With r2SCAN+rVV10, we obtain for monoclinic Ta2Ba2S7 in #12 a volume per atom of 32 Å³ per atom.